First-principles data

intermetallic FePt₄Pd₄ (space group I4/mmm) / MS1 / magnetic moment per atom 0.65 μ_B/atom
RuCo3Cu (space group R3m), (11-20) surface, 3.8 Å film / PBEsol / magnetic moment per atom 1.11 μ_B/atom
yttrium chromium cobalt carbide YCr₂CoC (space group P4/mmm) / HSE06 (remark: doubtful: it relaxed to a cell whose proportions differ from the given one's by over 8%) / magnetic moment per atom 1.51 μ_B/atom
intermetallic FePt₃ (space group I4/mmm) / PBEsol / magnetic moment per atom 0.94 μ_B/atom; vs expt.: FePt3 (disordered fcc, Fm-3m): saturation moment per atom = 1 μB (disordered by cold working, low temperature)
intermetallic Ir₂CoAl, slab model of the (11-20) surface, with a thickness of about 8 Å / PBEsol / magnetic moment per atom 0.32 μ_B/atom
intermetallic CoPt₂Ni (space group P4/mmm), (110) surface plane, 7.5 Å thin film / MVS / magnetic moment per atom 0.99 μ_B/atom
titanium chromium aluminum carbide Ti₄CrAlC₂ (space group P-6m2) / r²SCAN / magnetic moment per atom 0.28 μ_B/atom
Cu₂MgZnP₄O₁₄ (space group C2) / HSE06 (remark: doubtful: two programs disagree under PBEsol) / magnetic moment per atom 0.09 μ_B/atom
iron nickel arsenide Fe₂NiAs (space group I-4), (110) surface plane, 12.9 Å thin film / optB88-vdW / magnetic moment per atom 1.15 μ_B/atom
ytterbium iron germanide YbFeGe (space group C2/m) / HSE06 / magnetic moment per atom 0.84 μ_B/atom
intermetallic Fe₅Pt₃PdNi (space group P4mm), (110) surface plane, 5.6 Å thin film / HSE06 / magnetic moment per atom 1.90 μ_B/atom
vanadium silver telluride V₄AgTe₈ (space group F-43m), (001) surface plane, 5.4 Å thin film / HSE06 / magnetic moment per atom 0.58 μ_B/atom